Calculated properties

HCHO adsorbed on Mo(110) precovered with 3.6 PF3 per nm², 1.12 nm² cell
functional: rev-vdW-DF2
remark: this method missed its lab check on clean surfaces
adsorption energy (negative if bound): -2.46 eV
change in adsorption energy from the clean surface (positive if weaker): -0.07 eV

NH₃(ad) on a Ru(101̄5) slab preloaded with 1.8 acac ligands per nm², 1.69 nm² cell, acac: acetylacetonate
functional: r2SCAN+rVV10//rev-vdW-DF2
remark: the same calculation in rev-vdW-DF2 missed its lab check on clean surfaces
adsorption energy (negative if bound): -1.83 eV

CH₄ adsorbed on InP(100)-(2×2), ending in P dimers with one H each, coverage 0.72 per nm², intact
functional: r2SCAN+rVV10
remark: not checked against measurements
adsorption energy (negative if bound): -0.21 eV

MeOH adsorbed on α-quartz SiO2(10-10) with 7.6 vicinal silanols per nm², coverage 0.76 per nm², intact
functional: HSE06-D3//r2SCAN+rVV10
remark: the same calculation in r2SCAN+rVV10 missed its lab check
adsorption energy (negative if bound): -0.73 eV

H₂/GaN(101̄0), clean surface, coverage 1.01 per nm², intact
functional: rev-vdW-DF2//r2SCAN+rVV10
remark: not checked against measurements; at best metastable, as a reacted form is lower in r2SCAN+rVV10
adsorption energy (negative if bound): -0.13 eV

AlCl3 adsorbed on Al-terminated D023-ZrAl3(110)
functional: rev-vdW-DF2
remark: this method missed its lab check
adsorption energy (negative if bound): -2.21 eV
formation energy (against Al(s), HCl(g) and H2(g)): -5.22 eV

atomic F adsorbed on Si-terminated tetragonal WSi2(112) precovered with 16.9 Si per nm², 1.24 nm² cell
functional: r2SCAN+rVV10//rev-vdW-DF2
remark: the same calculation in rev-vdW-DF2 missed its lab check on clean surfaces; the surface itself rearranges; the layer rearranges into a lower form than its reference; the layer has a lower arrangement that the search missed
adsorption energy (negative if bound): -5.68 eV

SiH3N(CH3)2 adsorbed on Si-terminated tetragonal MoSi2(112) precovered with 3.6 (Cp) per nm², 1.65 nm² cell
functional: r2SCAN+rVV10//rev-vdW-DF2
remark: the same calculation in rev-vdW-DF2 missed its lab check on clean surfaces; the search may have missed a lower arrangement of the layer
adsorption energy (negative if bound): -0.44 eV

Si(OEt)4 adsorbed on bare hexagonal La2O3(0001), coverage 0.83 per nm², intact
functional: r2SCAN+rVV10
remark: not checked against measurements
adsorption energy (negative if bound): -2.45 eV

Ru(tmm)(CO)3 adsorbed on Al/Ru-terminated RuAl(110), tmm: trimethylenemethane
functional: rev-vdW-DF2
remark: this method missed its lab check; a pose with a barely broken bond is lower; some starts fell apart, so it may be short-lived
adsorption energy (negative if bound): -3.09 eV
formation energy (against Ru(s), CH4(g), H2O(g) and H2(g)): 7.18 eV

NO adsorbed on bare MgO(100), coverage 0.71 per nm², intact
functional: ωB97M-V//r2SCAN+rVV10
remark: not checked against measurements
adsorption energy (negative if bound): -0.12 eV

hexafluoroacetylacetone (enol) adsorbed on hydroxylated β-Ga2O3(010), with 5.8 terminal OH and 5.8 bridging OH per nm², coverage 0.73 per nm², intact
functional: ωB97M-V//r2SCAN+rVV10
remark: not checked against measurements
adsorption energy (negative if bound): -1.28 eV

AlH(CH₃)₂ on Al/Rh-terminated RhAl(110) with 7.9 preadsorbed CH₃ per nm², 1.01 nm² cell
functional: RPBE//rev-vdW-DF2
remark: the same calculation in rev-vdW-DF2 missed its lab check on clean surfaces
adsorption energy (negative if bound): 0.09 eV

NbCl5 adsorbed on Si-terminated NbSi2(10-12) precovered with 7.8 Cl per nm², 1.53 nm² cell
functional: optB88-vdW//rev-vdW-DF2
remark: the same calculation in rev-vdW-DF2 missed its lab check on clean surfaces; the surface itself rearranges; the layer has a lower arrangement that the search missed
adsorption energy (negative if bound): -0.62 eV

pyridine adsorbed on fluorinated wurtzite ZnO(0001), with 5.6 bridging F per nm², coverage 0.92 per nm², intact
functional: HSE06-D3//r2SCAN+rVV10
remark: not checked against measurements; the slab has an unscreened polarization field; a bond of the surface opens
adsorption energy (negative if bound): -1.50 eV

Si₃H₈* on Si-terminated PtSi(011) (b < a < c) at a preadsorbed F coverage of 5.1 nm⁻², 1.58 nm² cell
functional: optB88-vdW//rev-vdW-DF2
remark: the same calculation in rev-vdW-DF2 missed its lab check on clean surfaces; it may split as it lands
adsorption energy (negative if bound): -0.66 eV
change in adsorption energy from the clean surface (positive if weaker): -0.06 eV

N₂ adsorbed on the Ir(111) surface precovered with 2.9 × 10^14 CH₂CHCH₂/cm², 1.03 nm² cell
functional: rev-vdW-DF2
remark: this method missed its lab check on clean surfaces
adsorption energy (negative if bound): -0.53 eV
change in adsorption energy from the clean surface (positive if weaker): 0.10 eV

Co(acac)3 adsorbed on Co/Si-terminated CoSi(100) precovered with 1.9 N(CH3)2 per nm², 1.56 nm² cell, acac: acetylacetonate
functional: rev-vdW-DF2
remark: this method missed its lab check on clean surfaces
adsorption energy (negative if bound): -1.11 eV
change in adsorption energy from the clean surface (positive if weaker): 1.05 eV

N2 adsorbed on bare rutile SnO2(110), coverage 0.78 per nm², intact
functional: ωB97M-V//r2SCAN+rVV10
remark: depends on the slab's thickness
adsorption energy (negative if bound): -0.44 eV

F adatom on F-precovered (8.6 per nm²), Al-terminated Al₃Ta(110), 1.4 nm² cell
functional: rev-vdW-DF2
remark: this method missed its lab check on clean surfaces; the surface itself rearranges
adsorption energy (negative if bound): -5.65 eV
change in adsorption energy from the clean surface (positive if weaker): -0.07 eV

CF₄ on clean Cu(100), coverage 0.99 per nm², intact
functional: rev-vdW-DF2
remark: the same calculation in r2SCAN+rVV10 missed its lab check
adsorption energy (negative if bound): -0.13 eV

H₂O adsorbed on the Rh(111) surface precovered with 3.0 × 10^14 PF₃/cm², 1.01 nm² cell
functional: rev-vdW-DF2
remark: this method missed its lab check on clean surfaces
adsorption energy (negative if bound): -0.58 eV
change in adsorption energy from the clean surface (positive if weaker): -0.08 eV

AlH(CH₃)₂ on Al/Co-terminated CoAl(110) in the presence of preadsorbed chlorine (6.6 × 10¹⁴ atoms/cm²), 0.91 nm² cell
functional: rev-vdW-DF2
remark: this method missed its lab check on clean surfaces
adsorption energy (negative if bound): -1.98 eV

SiH₂Cl₂/NiO(100), clean surface, coverage 0.73 per nm², intact
functional: r2SCAN+rVV10
remark: not checked against measurements; no Hubbard U
adsorption energy (negative if bound): -1.68 eV